Calculated properties

Calculations on the (001) surface of Ce2CoCuGe4 [Amm2] with RPBE (remark: on the first side of (001), C next to Ce and Ge, O to Ce, at a higher saddle than the lowest, with the bond at 1.30 Å) yield a CO2 dissociation TS energy (RPBE) of 0.41 eV.
With RPBE, we obtain for the ScCd5(010) surface [Cmmm] (remark: on (010), C next to Cd, O to Cd and Sc, at a higher saddle than the lowest, with the bond at 1.37 Å) a CO2 dissociation TS energy (RPBE) of 1.40 eV.
With RPBE, we obtain for the chalcopyrite silver gallium telluride(110) surface (remark: on (110), C next to Ga, O to Ga and Te) a CO2 dissociation TS energy (RPBE) of 2.57 eV.